Computed values

| compound | space group | method | remark | result | measured |
|---|---|---|---|---|---|
| LiF2 | C2/m | HSE06, on the structure from r2SCAN+rVV10 | - | HSE06 electronic dielectric constant 2.05 | - |
| monoclinic germanium arsenide | C2/m, no. 12 | optB86b-vdW | - | mass density 5.23 g/cm³; signed distance to the hull of all other phases (positive above) -11 meV per atom | density 5.37 g/cm³ (SiAs type, directly measured density) |
| SrAlSi | P$\bar{6}$m2, no. 187 | r²SCAN | - | mass density 3.18 g/cm³; signed distance to the hull of all other phases (positive above) -35 meV per atom; cohesive energy E$_{c}$ 3.82 eV/atom; electronic density of states at the Fermi level N(E$_{F}$) 0.38 per eV per atom | - |
| Rh$_{2}$Sn | Pnma, no. 62 | r²SCAN | the magnetic order is undecided | maximum local magnetic moment 0.21 μB; volume magnetization μ$_{0M}$ 0.08 T; abs((N_↑ − N_↓)/(N_↑ + N_↓)) at E$_{F}$ 25 %; energy of the lowest non-ferromagnetic order relative to the ferromagnetic state 4 meV per magnetic atom | - |